Simulation summary

Crystal & Space group & Case & Functional & Vertical shift from the bulk lattice site (positive towards the vacuum) [Å] & Displacement parallel to the surface from the ideal bulk site [Å] & net Bader charge [e] & Shortest Zr-B interatomic distance [Å] \\
\hline
ZrB$_2$ & P6/mmm, No. 191 & (10$\bar{1}$1) slab, AlB2-type structure, 17.4 Å slab, relaxed in the 1×1 cell, cut between atomic planes 1.45 Å apart, with B outermost on both sides, for the Zr atom 0.21 Å below the outermost atom & DFT (r2SCAN) & 0.01 & 0.03 & 1.66 & 2.464 \\